Pd (Fm-3m)
functional: revPBE+D3
Pd spin moment: 0.00 Bohr magnetons